Compound, Symmetry, Theory, Result
β-ReCl₄, P2/c, r2SCAN+rVV10, largest spin moment within a sphere 1.26 μB; best other order less best altermagnet -6.1 meV per magnetic atom
tetragonal Sc₂IrAuC, P4/mmm, DFT-r2SCAN, resistivity times mean free path along worst axis 23.4 ×10⁻¹⁶ Ω m²
orthorhombic Ba₂CrF₆, Cmce, DFT-HSE06, sizes of the largest moments within atomic spheres (Cr) 3.07 μB
monoclinic Co₂Ni₅Pt₂, C2/m, DFT-r2SCAN, magnetisation 0.94 T; spin polarisation at Fermi level -71 %
tetragonal Sr₂Pt₃ZnGe₄, P4̄m2, DFT-r2SCAN, quadrupole coupling size (Zn) 3.69 MHz; highest NQR line (Zn) 1.11 MHz
monoclinic Ca₂Rh₂Tl₃, C2/m, DFT-r2SCAN, "electrons per atom (filled shells, Rh 4d) 8.6; band centre from the Fermi level (filled shells, Rh 4d) -1.84 eV; electrons per atom (filled shells, Tl 6s) 1.4; band centre from the Fermi level (filled shells, Tl 6s) -6.83 eV; electrons per atom (filled shells, Tl 6p) 2.2; band centre from the Fermi level (filled shells, Tl 6p) -2.65 eV"
hexagonal Zr₃NiPdAuAl₃, P6̄, DFT-r2SCAN, colour CIELAB (L*) 78; colour CIELAB (a*) -1; colour CIELAB (b*) 2; colour CIELAB (C*) 3
orthorhombic K(H₂)(SH), Pmc2₁, r2SCAN+rVV10, quadrupole coupling size (S) 29.3 MHz; highest NQR line (S) 14.6 MHz
rhombohedral NiCo₄VS₈, R3m, DFT-r2SCAN, nearest neighbours (Ni–S) 2.11 Å; nearest neighbours (V–S) 2.19 Å; nearest neighbours (Co–S) 2.21 Å
rhombohedral CaSc₂ZrO₆, R3, r2SCAN shifted to the HSE06 gap, refractive index at long wavelengths 1.97; electronic permittivity 3.86; refractive index at 589 nm 2.00; birefringence at long wavelengths 0.053; birefringence at 589 nm 0.057; Abbe number 41
tetragonal La₃SbN, P4/mbm, r2SCAN+rVV10, interband ε2 (0.5 eV) 63; interband ε2 (0.75 eV) 40; interband ε2 (1 eV) 23; interband ε2 (1.25 eV) 12; interband ε2 (1.5 eV) 11; interband ε2 (2 eV) 4.4
tetragonal TlLa₅S₈, I4̄, DFT-r2SCAN, calculated band gap 1.71 eV
monoclinic Bi₃SbSe₆, P2₁/m, r2SCAN+rVV10, gap slope with pressure 34.1 meV/GPa; calculated gap slope with log volume -1.02 eV; calculated least direct gap slope with log volume -0.34 eV; hydrostatic bulk modulus 30.0 GPa
monoclinic CsKTiSe₃, C2/m, r2SCAN+rVV10, "electrons per atom (filled shells, Cs 5p) 6.0; band centre from the valence band top (filled shells, Cs 5p) -7.56 eV; electrons per atom (filled shells, K 3p) 6.0; band centre from the valence band top (filled shells, K 3p) -12.99 eV; electrons per atom (filled shells, Ti 3d) 2.7; band centre from the valence band top (filled shells, Ti 3d) -1.59 eV"
tetragonal BaGa₂Sn₂, I4/mmm, DFT-r2SCAN, reflectance (450 nm) 63 %; reflectance (550 nm) 60 %; reflectance (633 nm) 60 %; reflectance (650 nm) 60 %
Ti3TaAl2, P-3m1, DFT-r2SCAN, unscreened plasma energy of free electrons 2.98 eV; least unscreened plasma energy over polarisations 2.60 eV; lowest plasmon 17.38 eV; sunlight absorbed by an opaque piece 45 %; daylight through a 10 nm film 21 %; width of hyperbolic range 0.00 eV